DFT results

Compound  Space group  Case  experiment  Theory  Remark  Result
Li2BiNbO6  R3  +1.5% uniaxial strain along [0001], other dimensions held  -  GGA-PBEsol  doubtful  hole effective mass m_h* harmonically averaged over directions 2.466 m₀
SnSi4Ge5  I-4  -1.6% uniaxial strain along [001]  -  GFN1-xTB (tight binding)  doubtful: the gap is so narrow that the bands may be inverted  hole effective mass m_h* harmonically averaged over directions 0.221 m₀
TiBi2S6  Fdd2  -  -  GGA-PBE  -  hole effective mass m_h* harmonically averaged over directions 0.725 m₀
ordered Ga0.5Al0.5As  Cm  +2% biaxial strain in (001), no Poisson relaxation  -  r2SCAN meta-GGA  -  hole effective mass m_h* harmonically averaged over directions 0.211 m₀; strain energy per atom 9.384 meV per atom; average in-plane stress (tensile positive) 3.236 GPa
PbFCl-type BaFI  -  under uniaxial strain of -2.25% in the [110] direction, other dimensions fixed  -  GGA-PBEsol  -  hole effective mass m_h* harmonically averaged over directions 0.816 m₀; strain energy per atom 3.621 meV per atom; uniaxial stress σ (positive in tension) -1.726 GPa
La2LuAlO6  Pm  -  -  GGA-PBEsol  doubtful  hole effective mass m_h* harmonically averaged over directions 2.196 m₀
ordered Ga0.2Sc0.8N  I4/m  -  -  WC  -  hole effective mass m_h* harmonically averaged over directions 0.391 m₀
Pb2SnTiO6  R3m  -  -  vdW-DF-C09  -  hole effective mass m_h* harmonically averaged over directions 0.757 m₀
Janus SnSSe  -  -  -  DFT-LDA  -  hole effective mass m_h* harmonically averaged over directions 0.662 m₀; Hill-averaged shear modulus G_H 23.89 GPa; Hill Young's modulus E_H 60.63 GPa; C11 121.0 GPa; C12 35.19 GPa
ordered In0.5Ga0.5P0.75As0.25  R3m  uniaxial strain ε = -3% along [0001]  -  GGA-PBEsol  doubtful: the gap is so narrow that the bands may be inverted  hole effective mass m_h* harmonically averaged over directions 0.135 m₀
InAuS3  Cc  +1.5% biaxial strain in (001), no Poisson relaxation  -  GGA-PBEsol  doubtful  hole effective mass m_h* harmonically averaged over directions 1.486 m₀
YLaAl2O6  P-3m1  -  -  DFT-LDA  -  hole effective mass m_h* harmonically averaged over directions 1.680 m₀
delafossite CuRhO2  -  -  -  vdW-DF-cx  -  hole effective mass m_h* harmonically averaged over directions 2.056 m₀
ordered Sn0.8Ge0.2S0.2Te0.8  R3m  +1% (11-20) biaxial strain  -  GGA-PBE  doubtful: the gap is so narrow that the bands may be inverted  hole effective mass m_h* harmonically averaged over directions 0.319 m₀
SnZr5N8  F-43m  -  -  GGA-PBE  doubtful  hole effective mass m_h* harmonically averaged over directions 0.653 m₀
rutile TiO2  P42/mnm  +1.5% shear strain between [100] and [001]  unstrained TiO2 (anatase, I41/amd): hole mass = 0.8 m_e (298 K)  DFT-LDA  -  hole effective mass m_h* harmonically averaged over directions 2.724 m₀; strain energy per atom 0.901 meV per atom; shear stress component 1.907 GPa